Q: What does r2SCAN meta-GGA give for Ba4PbF10 (I4/mmm, No. 139)?
A: The electron mass (in the ab plane) is 0.58 m_e and the electron mass (along c) is 20 m_e.

Q: What does r2SCAN meta-GGA give for Zr3AuZn2 (P4/mmm, No. 123)?
A: The volume is 18.9 Å³/atom.

Q: What does r2SCAN meta-GGA give for HfTi2Zn3 (P-3m1, No. 164)?
A: The computed band gap is 0.00 eV.

Q: What does r2SCAN meta-GGA give for Pd4InAl3 (R3, No. 146)?
A: The states at the Fermi level per eV per atom of its element (Pd 4d) is 0.15, the states at the Fermi level per eV per atom of its element (In 5s) is 0.062, the states at the Fermi level per eV per atom of its element (In 5p) is 0.27 and the states at the Fermi level per eV per atom of its element (Al 3p) is 0.28.

Q: What does r2SCAN meta-GGA give for Hf2IrB2 (P4/mbm, No. 127)?
A: The computed band gap is 0.00 eV.

Task: estimate the r2SCAN+U result for NaNpO3 (Cc).
Answer: other spins edge below the valence band top 1.13 eV and other spins edge above the conduction band bottom 0.70 eV

Q: What does r2SCAN+rVV10 shifted to the HSE06 gap give for Li3CeTe3 (R-3, No. 148)?
A: The onset of direct absorption at 1 per μm is 3.64 eV, the computed onset above band gap is 1.03 eV, the onset of direct absorption at 10 per μm is 4.16 eV, the direct absorption at 589 nm is 0.00 per μm and the efficiency of an ideal solar cell 0.5 μm thick by direct absorption is 0.7 %.

Q: What does HSE06 hybrid DFT give for Sr2PaP3 (C2/m, No. 12)?
A: The computed least direct gap is 1.62 eV, the computed band gap with spin-orbit coupling is 1.48 eV and the computed least direct gap with spin-orbit coupling is 1.60 eV.

Task: estimate the r2SCAN meta-GGA result for Nb3VS6 (P6_322, No. 182).
Answer: bulk over shear modulus 1.30, longitudinal sound speed 6.39 km/s, transverse sound speed 3.93 km/s, mean sound speed 4.34 km/s, Debye temperature 495 K and minimum lattice thermal conductivity 1.2 W/(m K)

Q: What does r2SCAN meta-GGA give for Sc3Mo (Pnma)?
A: The interband ε2 (3 eV) is 15 and the interband ε2 (5 eV) is 5.9.

Q: What does r2SCAN+rVV10 give for Rb3Ca2US6 (C2/m, No. 12)?
A: The nearest neighbours (U–S) is 2.65 Å, the nearest neighbours (Ca–S) is 2.85 Å and the nearest neighbours (Rb–S) is 3.26 Å.

Q: What does HSE06 hybrid DFT give for NaLiPbF6 (P-31c, No. 163)?
A: The computed band gap is 5.60 eV.